## HNiTe$_{2}$ (Pmn2$_{1}$)
BEEF-vdW results
remark: doubtful
imaginary refractive index (589 nm): 2.517

## Tl4CdHgSi2Se8 (P-42m), on the lattice of Tl4CdHgSi2Te8
GW (G0W0@r2SCAN) results
remark: doubtful
imaginary refractive index (589 nm): 0.111

## CuCd$_{2}$GaSe$_{4}$ (Pmn2$_{1}$)
HSE results
remark: doubtful
imaginary refractive index (589 nm): 0.335

## Ca4Al2Ge2AsP (Pm)
GGA-PBEsol results
remark: doubtful
imaginary refractive index (589 nm): 1.513

## ordered PbSnS$_{0.5}$Te$_{1.5}$ (P4mm)
DFT-LDA results
remark: doubtful
imaginary refractive index (589 nm): 4.956

## MoS2 (P-6m2)
rev-vdW-DF2 results
remark: doubtful
imaginary refractive index (589 nm): 0.649

## GaSb$_{3}$S$_{3}$Te$_{3}$ (Pm), -1.5% axial strain in the [010] direction
r2SCAN+rVV10 results
remark: doubtful
imaginary refractive index (589 nm): 2.910

## SrBi$_{2}$S$_{4}$ (Cmcm)
GGA-PBEsol results
remark: doubtful: two programs disagree under PBEsol
imaginary refractive index (589 nm): 0.913

## Ag$_{2}$HfWO$_{6}$ (R3)
GGA-PBEsol results
imaginary refractive index (589 nm): 0.045
n at 193 nm: 1.944

## Pb$_{3}$MgS$_{4}$ (Cmmm)
GGA-PBEsol results
remark: doubtful: two programs disagree under PBEsol
imaginary refractive index (589 nm): 0.948

## In$_{4}$Al$_{2}$Sb$_{3}$As$_{3}$ (P$\bar{4}$m2), -1.2% (001) biaxial strain
HSE results
remark: doubtful
imaginary refractive index (589 nm): 0.554

## W$_{6}$NiGa (Pm$\bar{3}$)
GGA-PBEsol results
remark: doubtful: two programs disagree under PBEsol
imaginary refractive index (589 nm): 3.813
imaginary refractive index (193 nm): 2.734

## In$_{6}$NSb$_{5}$ (Pmmm)
r²SCAN results
remark: doubtful
imaginary refractive index (589 nm): 5.175

## Ti$_{3}$Co$_{2}$PdSi$_{3}$ (Amm2)
r²SCAN results
remark: doubtful: two programs disagree under PBEsol
imaginary refractive index (589 nm): 3.205

## WO$_{3}$ (P6$_{3}$22)
r²SCAN results
imaginary refractive index (589 nm): 0.151
n at 193 nm: 0.884
lab value: WO3 (P21/c): refractive index = 2.3

## Sr$_{2}$FeAsO$_{6}$ (I4/m), collinear AFM, moments changing sign from one (001) plane to the next
GW (G0W0@r2SCAN) results
imaginary refractive index (589 nm): 0.000